Simulation summary

With r²SCAN, we obtain for trigonal Cu2MgCaSi2 (P-3m1) a permittivity at 633 nm (ε1) of 1.2 and a permittivity at 633 nm (ε2) of 6.9. Calculations on MgRhCuAu (F-43m) with r²SCAN yield a permittivity at 633 nm (ε1) of -6.6 and a permittivity at 633 nm (ε2) of 17.